We ran r²SCAN on the Σ99 (771)[1-10] symmetric tilt grain boundary in fcc Cu (tensile loading along the GB normal, 0 K, lateral cell constrained, 66 sites, minimum in-plane width 2.5 Å, GBs 12 Å apart, E_cut = 450 eV, strain referred to the clean bicrystal length) (remark: a lower structure of the boundary exists; a rearranged structure's, as it gave way in part first, so it may depend much on the loading steps) and found that its bond length of the Cu–Cu neighbors most stretched under load at peak stress is 4.03 Å, its maximum cavity radius at peak stress, measured to the closest nucleus is 2.1 Å and its largest lateral slip between neighbouring atoms at the highest stress is 1.3 Å.